| crystal | symmetry | case | functional | remark | result |
|---|---|---|---|---|---|
| alpha-Al2O3 | R-3c | Cl on O's site next to interstitial O, charge +1, atom: O with 1 O at 1.42 Å and 2 Al at 1.74 to 1.91 Å, part of the defect | r²SCAN | - | QTAIM atomic charge of O in the ground state -0.83 e; change in O Bader charge relative to the perfect crystal 0.84 e |
| CH<sub>3</sub>-terminated α-cristobalite SiO<sub>2</sub>(101) (4.9 Si-CH<sub>3</sub>/nm²) | - | O atom (in O2; bonded to O, and to C of the surface) of reacted O2 (turned into CH3O2 (with CH3 from the slab, on Si)), adsorbed at a surface density of 0.61 × 10¹⁴ per cm² | r2SCAN on r2SCAN+rVV10 geometries | other products may be lower | Q<sub>Bader</sub> of O (ground state) -0.60 e |
| OH-terminated amorphous HfO<sub>2</sub> (6.7 OH nm⁻²) | - | surface O atom (bonded to H and Hf, and to Si of the adsorbate; 2.0 Å below the adsorbate-free surface's top heavy atom; one of 2 alike) beside intact adsorbed SiF4, adsorbed at a surface density of 0.84 × 10¹⁴ per cm² | r2SCAN on r2SCAN+rVV10 geometries | one small patch, and a learned potential made the glass | Q<sub>Bader</sub> of O (ground state) -1.40 e; q<sub>Bader</sub>(O) with the core hole (hole charge included) -0.87 e; highest minus lowest initial-state O 1s core-level shift (CLS) among like atoms 0.10 eV |